Computed values

According to DFT-r2SCAN, an O vacancy (charge +1; the missing O was bonded to 2 In and 1 Ga; nearest metals In at 1.9 Å, In at 2.0 Å, Ga at 2.6 Å, Ga at 2.7 Å and In at 3.5 Å) in amorphous InGaZnO4 (remark: not checked against measurements; a learned potential made the glass) has a root-mean-square width of the entire electron spin resonance spectrum arising from indium, gallium and hydrogen hyperfine interactions of 334.1 mT, a square root of the second central moment of the full EPR spectrum due to In, Ga and H hyperfine interactions without the nucleus contributing most of 173.3 mT and a participation ratio P of the spin distribution (~170-atom cell, whole cell = 1) of 0.052.